Computed values

With r²SCAN, we obtain for the bound O–vacancy pair, with the vacancy on the Zr site, in ZrB$_2$ (P6/mmm) (O adjacent to 2 B) a shortest O-B distance of 1.49 Å and a distance of O from the nearest ideal Zr site (a vacated one) of 1.41 Å.